Within LDA, a (100) thin film of Rh₂AgSn₂ (with a thickness of about 11 Å, orientation given in the ordered crystal's own axes) is found to have a D(E) averaged from about 0.2 eV below to about 0.2 eV above EF of 0.564 states/eV per atom.
Zn₄AuP₇ [P1] (short dopant–dopant distance) was studied in r²SCAN (remark: doubtful: the reference from which the result counts may be unsound), where its binding energy Eb of the defect pair (negative for attraction) equals -0.696 eV.
Within r²SCAN, vanadium replacing Mo in majindeite (Mg₂Mo₃O₈) (sublattice concentration 1/6) (remark: doubtful: the cells may differ in a second way, such as a distortion that only some of them made, so their differences needn't come from the stated change) is found to have a substitution energy E_sub of -1.7 eV.
Mo substituting for Al in B2 RuAl [Pm-3m] (1 in 16) was studied in r²SCAN, where its unit cell dimension a equals 2.990 Å, its ⟨dNN⟩ (dopant site, 8-fold coordination) equals 2.589 Å and its ΔV/V (per-atom volumes) equals 0.746 %.
Within PET-OMAD-S (machine-learned potential), Pb₄SSeTe₂ (0 1 0) [Cm] (t_film = 6.6 Å) is found to have a γ_surf of 0.5 J/m2.
Within HSE06, InAlBP₃ (112̄0) [P3m1] (t_film = 7.4 Å) is found to have a γ_surf of 0.4 J/m2.
Within rev-vdW-DF2, AlGaSiO₅ [Cmc2₁] (remark: doubtful: it includes the strain energy of another functional's geometry) is found to have a mixing energy relative to Al₂SiO₅ and Ga₂SiO₅ in the Cmcm structure of 3.242 meV atom⁻¹.
S replacing C (next to 6 W) in NbW₂C₃ [P6̄m2] (sublattice concentration 1/12) was studied in optB88-vdW, where its D(E) averaged from about 0.4 eV below to about 0.4 eV above EF equals 0.323 states/eV per atom.
Au₂Ga₂Sb [P6₃/mmc] was studied in PET-OMat-S (machine-learned potential) (remark: without LO-TO splitting), where its highest Γ-point phonon frequency equals 148 cm-1.
Within HISS+SOC, an ultrathin sheet of HfSSe [Cm] (1 ML) is found to have a computed lowest direct band-gap energy E_dir of 1.861 eV.
ScZrRuCo [F-43m] was studied in PBEsol, where its D(E) averaged from about 0.2 eV below to about 0.2 eV above EF equals 0.497 states/eV per atom, its Fermi-surface average of vF equals 3.507 10⁵ m/s, its G_Hill equals 68.90 GPa, its polycrystalline Young's modulus (Hill) equals 181.4 GPa, its single-crystal elastic constant C11 equals 271.8 GPa and its single-crystal elastic constant C12 equals 111.5 GPa.
Within LDA, Zr₂IrZn (1 0 0) [P2₁/m] (t_film = 10.1 Å) is found to have a work function Φ of 3.9 eV.
Ga replacing Co in Ru₂Ir₉Co [P4/mmm] (sublattice concentration 1/4) was studied in PBEsol, where its D(E) averaged from about 0.4 eV below to about 0.4 eV above EF equals 0.934 states/eV per atom and its near-EF spin polarization equals 0.20 %.
Nb₂IrSi₂ (1 0 0) [P4/mbm] (t_film = 9.2 Å) was studied in HSE06, where its computed energy gap equals 0.0 eV.
I substituting for Se (next to 2 Al and 1 As) in AlAsSe3 [C2/m] (1 in 18) was studied in r2SCAN+D3(BJ), where its unit cell dimension a equals 16.96 Å, its unit-cell edge length b equals 3.538 Å, its c lattice constant equals 10.47 Å, its ⟨dNN⟩ (dopant site, 3-fold coordination) equals 3.023 Å and its ΔV/V (per-atom volumes) equals 4.231 %.
Se replacing F in Cs₃SO₄F [P4̄3m] (sublattice concentration 1/4) was studied in mBEEF (remark: doubtful: differences from other cells or methods may come from unequal k-meshes, smearings or other settings), where its largest local magnetic moment (spin contribution) equals 0.524 μB.